formula	space group	theory	result	measured
tetragonal BaGe5Ir3La	P4mm	SCAN	D_calc 10.29 g/cm3; total DOS at the Fermi energy 0.33 per eV per atom	-
trigonal B8S8Ta7	P3m1	DFT-r2SCAN	D_calc 7.92 g/cm3; cohesion energy 6.44 eV per atom; total DOS at the Fermi energy 0.127 per eV per atom	-
tetragonal PdPt4S5	P42/m	DFT-r2SCAN	D_calc 9.29 g/cm3; decomposition energy ΔE_d (compound minus competing phases) 0 meV per atom; cohesion energy 4.69 eV per atom	-
hexagonal Li4N2Rh	P63/mmc	DFT-r2SCAN	D_calc 3.77 g/cm3; decomposition energy ΔE_d (compound minus competing phases) 78 meV per atom; cohesion energy 3.35 eV per atom; total DOS at the Fermi energy 0.26 per eV per atom	-
rhombohedral CdCl6In2	R3	r2SCAN+rVV10	D_calc 3.72 g/cm3; decomposition energy ΔE_d (compound minus competing phases) 86 meV per atom; cohesion energy 2.88 eV per atom	-
rhombohedral HMo4N2	R3m	DFT-PBEsol	D_calc 9.54 g/cm3; decomposition energy ΔE_d (compound minus competing phases) 60 meV per atom; total DOS at the Fermi energy 0.46 per eV per atom	-
beta-SnS	Cmcm	rev-vdW-DF2	D_calc 5.18 g/cm3; decomposition energy ΔE_d (compound minus competing phases) 11 meV per atom	SnS (orthorhombic, Pnma): density 5.2 g/cm³
LiTi3S4	P-3m1	DFT-r2SCAN	D_calc 3.74 g/cm3; decomposition energy ΔE_d (compound minus competing phases) 40 meV per atom; cohesion energy 5.02 eV per atom; total DOS at the Fermi energy 0.56 per eV per atom	-
Y2Ir3Cu	R-3m	DFT-r2SCAN	D_calc 13.04 g/cm3; decomposition energy ΔE_d (compound minus competing phases) 18 meV per atom; cohesion energy 6.29 eV per atom; total DOS at the Fermi energy 0.71 per eV per atom	-
cubic Hf3NbNi2	Fd-3m	DFT-r2SCAN	D_calc 11.92 g/cm3; cohesion energy 6.03 eV per atom; total DOS at the Fermi energy 0.895 per eV per atom	-
rhombohedral molybdenum dioxydifluoride	R32	DFT-r2SCAN	D_calc 3.25 g/cm3; decomposition energy ΔE_d (compound minus competing phases) 31 meV per atom; cohesion energy 5.01 eV per atom	MoO2F2 (phase not stated): density 3.494 g/cm³ (298 K)
orthorhombic yttrium tungstate	-	DFT-r2SCAN	D_calc 4.27 g/cm3; decomposition energy ΔE_d (compound minus competing phases) 17 meV per atom; cohesion energy 6.74 eV per atom	density 4.4 g/cm³
NaAgI2	P4/mmm	r2SCAN+rVV10	D_calc 5.36 g/cm3; decomposition energy ΔE_d (compound minus competing phases) 27 meV per atom; cohesion energy 2.65 eV per atom	-
Na2YInSe4	P2/c	DFT-r2SCAN	D_calc 4.74 g/cm3; cohesion energy 3.78 eV per atom	-
trigonal BiSbTe4	P3m1	DFT-r2SCAN	D_calc 6.55 g/cm3; decomposition energy ΔE_d (compound minus competing phases) 18 meV per atom; cohesion energy 2.46 eV per atom	-
triclinic Ge2O2PtRb6S6	P-1	DFT-r2SCAN	D_calc 3.74 g/cm3; decomposition energy ΔE_d (compound minus competing phases) 40 meV per atom; cohesion energy 3.70 eV per atom	-